DFT (PBE) gives Mg2Ir5NiB2 in P4/mbm a formation energy of -0.37 eV per atom.
DFT (PBE) predicts that Heusler MnNi2Sn in Fm-3m has a C12 of 134.5 GPa, a C44 of 80.03 GPa, a largest local spin magnetic moment μ_spin of 3.547 μ_B and a Poisson's ratio (Voigt–Reuss–Hill average) of 0.382.